Ba1 Cu2 O2 [Fmmm, orthorhombic] by r²SCAN -> hole mass in the heaviest direction 3.72 mₑ, density-of-states mass of the holes 0.96 mₑ, holes' distance to the next band at their edge 1.08 eV, holes' least distance to the next band, among the states near their edge 1.00 eV
Tl3AsO4 [P63] by r²SCAN -> hole mass in the heaviest direction 2.37 mₑ, holes' distance to the next band at their edge 0.23 eV, least vertical distance from the electrons' band to the next, near its edge 0.66 eV, holes' least distance to the next band, among the states near their edge 0.02 eV
Ca1 Ga2 P2 [P6₃/mmc, hexagonal] by r²SCAN -> hole mass in the heaviest direction 0.40 mₑ, holes' distance to the next band at their edge 1.44 eV, electrons' least distance to the next band, among the states near their edge 0.00 eV, holes' least distance to the next band, among the states near their edge 1.34 eV, mean mass of the heavier carrier 0.35 mₑ
2H-PbI₂ [P3̄m1, trigonal] by r2SCAN+rVV10 -> hole mass in the heaviest direction 1.21 mₑ, holes' distance to the next band at their edge 0.80 eV, electrons' least distance to the next band, among the states near their edge 0.80 eV, holes' least distance to the next band, among the states near their edge 0.68 eV, mean electron mass within the layers 0.27 mₑ
Cs1 Se3 Y1 Zn1 [Cmcm, orthorhombic] by r2SCAN+rVV10 -> hole mass in the heaviest direction 4.29 mₑ, holes' distance to the next band at their edge 0.14 eV, electrons' least distance to the next band, among the states near their edge 0.22 eV, holes' least distance to the next band, among the states near their edge 0.08 eV
AuI [P42/ncm] by r2SCAN+rVV10 -> hole mass in the heaviest direction 3.21 mₑ, holes' distance to the next band at their edge 0.00 eV, electrons' least distance to the next band, among the states near their edge 0.00 eV, holes' least distance to the next band, among the states near their edge 0.00 eV, greatest mass of either carrier in any direction 3.21 mₑ, greater of the two carriers' density-of-states masses 1.31 mₑ
Ga4 Mg3 S3 Se6 [P3̄m1, trigonal] by r2SCAN+rVV10 (remark: or more) -> hole mass in the heaviest direction 50 mₑ
B1 In1 O3 [Pnnm, orthorhombic] by r²SCAN -> hole mass in the heaviest direction 4.49 mₑ, holes' distance to the next band at their edge 0.36 eV, electrons' least distance to the next band, among the states near their edge 1.35 eV, holes' least distance to the next band, among the states near their edge 0.14 eV, distance from the electrons' edge to the other spin's 0.00 eV, distance from the holes' edge to the other spin's 0.00 eV
Ca1 Ge1 Te2 [R3̄m, rhombohedral] by r2SCAN+rVV10 -> hole mass in the heaviest direction 1.09 mₑ, holes' distance to the next band at their edge 0.59 eV, electrons' least distance to the next band, among the states near their edge 0.00 eV, holes' least distance to the next band, among the states near their edge 0.43 eV, complexity factor of the holes 1.4
BaH2 [Pnma] by r2SCAN+rVV10 -> hole mass in the heaviest direction 5.88 mₑ, holes' distance to the next band at their edge 0.28 eV, electrons' least distance to the next band, among the states near their edge 0.00 eV, holes' least distance to the next band, among the states near their edge 0.00 eV, mean mass of the heavier carrier 1.45 mₑ, ratio of the heavier carrier's mean mass to the lighter one's 2.27
O8 Sb1 Sc1 Sn2 [P2, monoclinic] by r²SCAN -> hole mass in the heaviest direction 19.24 mₑ, holes' distance to the next band at their edge 0.18 eV, electrons' least distance to the next band, among the states near their edge 2.70 eV, holes' least distance to the next band, among the states near their edge 0.06 eV
SrCaSn [Pnma] by r2SCAN+rVV10 -> hole mass in the heaviest direction 2.07 mₑ, holes' distance to the next band at their edge 0.39 eV, electrons' least distance to the next band, among the states near their edge 0.66 eV, holes' least distance to the next band, among the states near their edge 0.16 eV, mean mass of the heavier carrier 0.55 mₑ, contrast between the electrons' and the holes' directions 50.7
SbBr3 [P31c] by r2SCAN+D3 -> hole mass in the heaviest direction 1.243 mₑ, holes' distance to the next band at their edge 0.37 eV, ratio of the heavier carrier's mean mass to the lighter one's 1.28, mean mass of the heavier carrier 1.24 mₑ
As2 Ba1 Cd1 O7 [P1̄, triclinic] by r²SCAN -> hole mass in the heaviest direction 22.82 mₑ, holes' distance to the next band at their edge 0.14 eV, electrons' least distance to the next band, among the states near their edge 2.14 eV, holes' least distance to the next band, among the states near their edge 0.00 eV, distance from the electrons' edge to the other spin's 0.00 eV, distance from the holes' edge to the other spin's 0.00 eV
beta-HfNBr [R-3m] by r²SCAN -> hole mass in the heaviest direction 1.85 mₑ, holes' distance to the next band at their edge 0.83 eV, electrons' least distance to the next band, among the states near their edge 1.24 eV, holes' least distance to the next band, among the states near their edge 0.70 eV, limited density-of-states mass of the electrons in r2SCAN 1.19 mₑ
Sr3PbO4 [Fmm2] by r²SCAN -> hole mass in the heaviest direction 2.207 mₑ, holes' distance to the next band at their edge 1.97 eV
Ag1 Au1 Br2 [C2/m, monoclinic] by r²SCAN -> hole mass in the heaviest direction 2.88 mₑ, holes' distance to the next band at their edge 0.34 eV, electrons' least distance to the next band, among the states near their edge 1.45 eV, holes' least distance to the next band, among the states near their edge 0.24 eV, mean hole mass within the layers in r2SCAN 0.78 mₑ
Ca2 O4 Ti1 [Pmc2₁, orthorhombic] by r²SCAN -> hole mass in the heaviest direction 9.26 mₑ, density-of-states mass of the holes 9.69 mₑ, holes' distance to the next band at their edge 0.07 eV, holes' least distance to the next band, among the states near their edge 0.00 eV, distance from the holes' edge to the other spin's 0.00 eV
Ac2 O6 Te1 Th2 [I4/mmm, tetragonal] by r²SCAN (remark: or more) -> hole mass in the heaviest direction 50 mₑ
O2 Pb1 Zn1 [P4mm, tetragonal] by r²SCAN (remark: or more) -> hole mass in the heaviest direction 50 mₑ
As1 Ga2 I1 Se1 [Pmn2₁, orthorhombic] by r²SCAN (remark: or more) -> hole mass in the heaviest direction 50 mₑ
Al1 P1 S4 [I222, orthorhombic] by r2SCAN+rVV10 -> hole mass in the heaviest direction 3.934 mₑ, holes' distance to the next band at their edge 0.99 eV
orthorhombic MgGeN₂ [Pna2₁, orthorhombic] by r²SCAN -> hole mass in the heaviest direction 3.56 mₑ, holes' distance to the next band at their edge 0.09 eV, electrons' least distance to the next band, among the states near their edge 2.28 eV, holes' least distance to the next band, among the states near their edge 0.00 eV
NbW2HSe6 [Cm] by r²SCAN -> hole mass in the heaviest direction 1.04 mₑ, holes' distance to the next band at their edge 0.30 eV, electrons' least distance to the next band, among the states near their edge 0.10 eV, holes' least distance to the next band, among the states near their edge 0.20 eV, mean hole mass within the layers in r2SCAN 0.73 mₑ
Si₄CH₃Br [P3, trigonal] by a calculation of effective masses (r2SCAN on HSE06+D3's structure, without spin-orbit coupling) -> hole mass in the heaviest direction 13.62 mₑ, holes' distance to the next band at their edge 0.00 eV, electrons' least distance to the next band, among the states near their edge 0.69 eV, holes' least distance to the next band, among the states near their edge 0.00 eV
Al2 Ga4 O9 [C2/m, monoclinic] by r²SCAN -> hole mass in the heaviest direction 7.68 mₑ, holes' distance to the next band at their edge 0.46 eV, electrons' least distance to the next band, among the states near their edge 2.51 eV, holes' least distance to the next band, among the states near their edge 0.06 eV, distance from the electrons' edge to the other spin's 0.00 eV, distance from the holes' edge to the other spin's 0.00 eV
At1 Bi1 O1 [Pnma, orthorhombic] by r2SCAN+rVV10 -> hole mass in the heaviest direction 3.94 mₑ, holes' distance to the next band at their edge 0.34 eV, electrons' least distance to the next band, among the states near their edge 0.00 eV, holes' least distance to the next band, among the states near their edge 0.00 eV
Cr1 Li1 Se4 Sn1 [P2/m, monoclinic] by r2SCAN+rVV10 -> hole mass in the heaviest direction 5.27 mₑ, holes' distance to the next band at their edge 0.07 eV, electrons' least distance to the next band, among the states near their edge 0.97 eV, holes' least distance to the next band, among the states near their edge 0.00 eV
C1 I2 Y2 [P3̄m1, trigonal] by r2SCAN+rVV10 -> hole mass in the heaviest direction 3.60 mₑ, holes' distance to the next band at their edge 0.00 eV, electrons' least distance to the next band, among the states near their edge 3.13 eV, holes' least distance to the next band, among the states near their edge 0.00 eV, mean hole mass within the layers 0.59 mₑ
LiMn2CuAs2 [P42/nmc] by r²SCAN -> hole mass in the heaviest direction 7.42 mₑ, holes' distance to the next band at their edge 0.00 eV, electrons' least distance to the next band, among the states near their edge 0.00 eV, holes' least distance to the next band, among the states near their edge 0.00 eV, distance from the electrons' edge to the other spin's 0.00 eV, distance from the holes' edge to the other spin's 0.00 eV
Br2 Nb1 S2 [C2/m, monoclinic] by r²SCAN -> hole mass in the heaviest direction 9.54 mₑ, holes' distance to the next band at their edge 1.12 eV, electrons' least distance to the next band, among the states near their edge 0.49 eV, holes' least distance to the next band, among the states near their edge 0.78 eV, mean hole mass within the layers in r2SCAN 4.13 mₑ
B1 Li2 O3 Tl1 [Pmmn, orthorhombic] by r²SCAN -> hole mass in the heaviest direction 1.88 mₑ, holes' distance to the next band at their edge 0.00 eV, electrons' least distance to the next band, among the states near their edge 0.00 eV, holes' least distance to the next band, among the states near their edge 0.00 eV